DFT results

HSE06 run on quartz (SiO2) (No. 154), C substituting for Si paired with interstitial H, charge 0, spin 1/2, about C1 symmetry, nucleus: O with 1 C at 1.38 Å and 1 Si at 1.65 Å, 1.38 Å from the atom with the most spin (remark: this charge is never the stable one) finished: site-projected net spin of p character (PAW sphere) = 0.059 electrons
r2SCAN run on InGaZnO4 in a low-density amorphous state at 5.53 g/cm³, O atom (bonded to 2 In and 1 Ga; 3.34 Å from the defect) at an O vacancy holding two H (charge +2; as one H on metal and a hydroxyl; the missing O was bonded to 1 In and 2 Ga; nearest metals Ga at 1.7 Å, In at 2.2 Å, Ga at 2.5 Å, Zn at 3.0 Å and Ga at 3.5 Å) (remark: not checked against measurements; a learned potential made the glass; without the cell's charged background, about 0.2 eV higher per unit of positive charge; with the core hole its sign may differ) finished: O 1s BE shift (initial state only) vs. mean O BE of the defect-free film = 0.05 eV, O 1s BE shift (initial state only, same atom, defective minus pristine) = 0.00 eV
rev-vdW-DF2 run on clean Ru(0001) single-crystal surface, ordered monolayer of the phosphonic acid C8H19O3P (R-PO(OH)2 → RPO3H* + ½ H2, R = octyl), areal density 3.97 nm⁻², 1-molecule supercell (remark: this kind of calculation missed its lab check) finished: adlayer thickness from the outermost atom of the uncoated surface to that of the adsorbates, disregarding hydrogen = 10.3 angstrom
r2SCAN run on Si (No. 227), ordered alloy with Al substituting for 1 of 16 Si atoms, electrically neutral F-43m cell of Si15Al, shear loading along [11-2] on (111), fully relaxed apart from the imposed shear finished: volumetric strain at a shear strain of 21% = -1.4 %, volumetric strain at a shear strain of 24.5% = -2.1 %, volumetric strain at a shear strain of 28% = -2.9 %, volumetric strain at a shear strain of 31.5% = -3.7 %, volumetric strain at a shear strain of 35% = -4.7 %, volumetric strain at a shear strain of 38.5% = -5.7 %
HSE06 run on monoclinic HfO2 (No. 14), Ni substituting for Hf, charge -1, spin 1/2, about C1 symmetry, nucleus: O with 3 Hf at 2.09 to 2.20 Å and 1 Ni at 2.16 Å, 2.16 Å from the atom with the most spin (remark: the ground state is unsure) finished: smallest-magnitude principal value of the ¹⁷O hyperfine tensor = -35.1 MHz, principal component of A(¹⁷O) with the second-largest magnitude = -35.2 MHz, oxygen-17 hyperfine interaction tensor eigenvalue farthest from zero = -64.9 MHz, core-polarisation term of the isotropic ¹⁷O HFCC = 7.17 MHz
RPBE on r²SCAN geometries run on Cu on W's site in amorphous W36Si14N50, mean over sites (remark: not checked against measurements; a learned potential made the glass; only 1 site gave a value; sites were chosen for an easy hop of the host's atom) finished: binding energy to a neighboring W vacancy (positive = attractive) = 0.52 eV
optB88-vdW//rev-vdW-DF2 run on Ti(CH3)Cl3 on N/Ti-terminated TiN(100) (remark: the same calculation in rev-vdW-DF2 missed its lab check on binding energies) finished: adsorption free energy in the harmonic approximation at 200 °C and 10 Pa = -2.08 eV, adsorption free energy in the harmonic approximation at 300 °C and 10 Pa = -1.77 eV, adsorption free energy in the harmonic approximation at 400 °C and 10 Pa = -1.48 eV
harmonic transition-state theory on optB88-vdW//rev-vdW-DF2 run on the reaction BH3* → BH2* + H* on Mo(110) precovered with 2.9 (CH3)3CN per nm², 1.75 nm² cell (remark: the same calculation in rev-vdW-DF2 missed its lab check on clean surfaces' barriers; the barrier may be too high, as the path starts above the reactants' lowest state; any barrier to entering the layer is left out) finished: log₁₀ of the reaction probability per gas-surface collision at 300 °C, without blocking by the layer = 0.0